{"compound": "hexagonal BaCdOPo (11-20)", "space_group": "P6_3mc, hexagonal", "system": "4.5 Å film", "method": "r2SCAN+D4", "VBM depth below vacuum [eV]": 4.7}
{"compound": "orthorhombic MgCdS2 (010)", "space_group": "Pna2_1, orthorhombic", "system": "8.1 Å film", "method": "EV93", "VBM depth below vacuum [eV]": 6.1}
{"compound": "tetragonal LaVO4 (lanthanum orthovanadate)", "space_group": "P4/nbm, tetragonal", "system": "(100) slab, 5.7 Å film", "method": "HSE", "VBM depth below vacuum [eV]": 8.1}
{"compound": "rhombohedral Sc2PAs (11-20)", "space_group": "R-3m, rhombohedral", "system": "3.8 Å film", "method": "HSE", "VBM depth below vacuum [eV]": 5.1}